Simulation summary

1. CdZnS2 [Pna21]: DFT-r2SCAN electron mass (along c) 0.18 m_e, electron mass (along b) 0.19 m_e, electron mass (along a) 0.20 m_e
2. stannic sulfide (SnS2) [Ibam, #72]: r²SCAN+rVV10 electron mass (along c) 0.26 m_e, electron mass (along b) 0.38 m_e, electron mass (along a) 0.52 m_e
3. K4U3MoO12 (potassium uranium molybdenum oxide) [I4/mmm, #139]: r²SCAN+U electron mass (along c) 46 m_e
4. Mg3GaAs3 (magnesium gallium arsenide) [Pnma, #62]: DFT-r2SCAN electron mass (along b) 0.15 m_e, electron mass (along c) 0.55 m_e, electron mass (along a) 0.64 m_e
5. AgTa3O8 [P21/c]: DFT-r2SCAN electron mass (at 6° from c) 2.1 m_e, electron mass (along b) 4.6 m_e, electron mass (at 6° from the normal to the bc plane) 6.8 m_e
6. β-calcium methanoate: r²SCAN+rVV10 electron mass (in the ab plane) 3.1 m_e, electron mass (along c) 3.8 m_e
7. YAg2ScS4 (yttrium silver scandium sulfide) [P2/m, #10]: DFT-r2SCAN electron mass (along b) 0.83 m_e, electron mass (at 3° from a) 1.4 m_e, electron mass (at 3° from the normal to the ab plane) 6.5 m_e
8. CsBiMgBr6 (cesium bismuth magnesium bromide) [P312, #149]: r²SCAN+rVV10 electron mass (in the ab plane) 1.4 m_e, electron mass (along c) 2.3 m_e
9. RbNaCd3S4 (rubidium sodium cadmium sulfide) [Cm, #8]: r²SCAN+rVV10 electron mass (at 22° from the normal to the ab plane) 0.22 m_e, electron mass (along b) 0.24 m_e, electron mass (at 3° from [10−1]) 0.29 m_e
10. Na3Sc3SnO8 [R-3m]: DFT-r2SCAN electron mass (in the ab plane) 0.44 m_e, electron mass (along c) 1.1 m_e
11. C10H7ClN4 [P-1, #2]: r²SCAN+rVV10 electron mass (at 14° from b) 3.0 m_e, electron mass (at 7° from [10−1]) 5.2 m_e, electron mass (at 14° from [1−11]) 12 m_e
12. Sb3SeBr4Cl3 [P3m1]: r²SCAN+rVV10 electron mass (in the ab plane) 0.34 m_e, electron mass (along c) 5.9 m_e